First-principles data

- Cs2AgYBr6 (Fm-3m, cubic), neutral interstitial hydrogen atom (H_i), 30-atom cell, chemical potentials of the pure elements: MACE-MPA-0 (machine-learned potential) E_form 2.40 eV
- Hf3Se5S (P31m, trigonal), sheet, number of layers: 2: rSCAN computed band gap 0.98 eV